DFT results

When KAu₂ [Fd3̄m, #227] is calculated with r²SCAN, the resistivity at 300 K of a square wire 8 nm wide in r2SCAN is 47.0 μΩ cm.